| compound | space group | case | theory | result |
|---|---|---|---|---|
| Cu | Fm-3m | Ti-C pair (Ti on Cu's site and interstitial C), 108-site supercell | r2SCAN | Ti-C distance (in the most stable configuration found) 1.93 Å |
| gaseous Ti(iPr)(OMe)3 | - | - | PBE0-D3(BJ) | Ti-C distance (centre to ligand) 2.085 Å; Ti-O distance (centre to ligand) 1.784 Å; intrinsic atomic orbital charge on the central Ti 1.43 e; Bader charge on the central Ti 2.18 e |